compound, case, theory, remark, ⟨d⟩ of the stretching bonds [angstrom]
bare silicon (001) surface with a 2×1 reconstruction, "band of the Si-H stretch of SiH2 bonded to two Si (2 modes per cell) at the reacting site after the step Si2H6(g) → Si2H5* + H* (at the two atoms of one dimer (bare Si and bare Si)), 2.4 nm² supercell", rev-vdW-DF2, the product may have lower forms, 1.500